Calculated properties

According to rev-vdW-DF2, H-adatom-decorated Ni_Mo in isolated 1L 2H-MoS$_2$ (remark: a lower bound, as the guest's own compounds aren't counted; not checked against measurements) has a formation energy when neutral (Mo-rich, with Ni from fcc Ni and H from H2 gas) of 4.02 eV and a formation energy when neutral (S-rich, with Ni from fcc Ni and H from H2 gas) of 1.35 eV.